Simulation summary

Formula, Space group, Case, Method, Remark, Result
HfTiN2, I41/amd, on the lattice of HfZrN2, r2SCAN+rVV10, -, density of states within about 0.2 eV of the Fermi energy 0.426 states/eV per atom
MgNY₃, Pm-3m, -, SCAN, "doubtful: the average over energy may be far from the value at the Fermi level itself, and can even change the other way", density of states within about 0.2 eV of the Fermi energy 1.034 states/eV per atom
Al₅CuO₈, F-43m, -, MACE-MPA-0 (machine-learned potential), -, K0 210 GPa
AlInNi, F-43m, -, PBEsol, -, Γ-point frequency of the computational cell's topmost phonon branch 257.2 cm⁻¹; ΔH_mix relative to NiIn₂ (Fm-3m) and NiAl₂ (Fm-3m) 59.74 meV atom⁻¹
Cu₂In, Cmcm, -, r2SCAN+SOC, -, atomic volume 15 Å³/atom
Cd₃Cl₄HgTl₄, I-42m, (001) in-plane biaxial strain of +1.2%, r2SCAN, -, calculated bandgap 0.0 eV
AlNi₂, Cmc2₁, -, EAM (force field), -, min. optical phonon freq. at Γ (imag. as negative) 79.80 cm⁻¹
dicobalt silicide (Co₂Si), Fm-3m, (001) in-plane biaxial strain of +1%, PBEsol+DMFT, -, maximum long-time d-shell magnetic moment in the paramagnetic phase 0.280 Bohr magnetons; instantaneous d-shell moment (maximum over sites) 1.393 Bohr magnetons; m*/m_band 1.555
Ca₅F₄N₄Sr₃, Cm, -, PET-MAD-S 1.6 (machine-learned potential), -, atomic volume 17 Å³/atom
Cu2PtNiAl2, P4mm, -, PET-OMat-S (machine-learned potential), without LO-TO splitting, ω_max(Γ) 308 cm⁻¹
HfIr₂Si₂, I4/mmm, -, r2SCAN+rVV10, -, atomic volume 15 Å³/atom
lunar caustic (AgNO₃), R3c, -, HSE12s, -, "calculated direct gap Eg,dir 3.596 eV"
Cu₄Sn₂Ti₃, P-62m, -, HSE12s, -, density of states within about 0.2 eV of the Fermi energy 0.415 states/eV per atom
TiPd2Zn, I4/mmm, -, PBEsol, without LO-TO splitting, ω_max(Γ) 245 cm⁻¹
PdTeSe, P21/m, -, PBEsol, -, resistivity ρ at 300 K 21 μΩ-cm
AlGaInN₃, Pmm2, -, PET-OMat-S (machine-learned potential), -, K0 155 GPa